- HfZrMn4 in F-43m, +1% uniaxial strain along [110], other dimensions held: TM near-Fermi-level density of states (DOS, window half-width ≈ 0.2 eV) 0.921 states/eV per atom, spin polarisation in the vicinity of the Fermi level 40.92 %, largest single-site spin moment (m_max) 1.105 Bohr magnetons
- VCoGa2 in P4/mmm: hybrid DFT (HSE06) compression modulus 181 GPa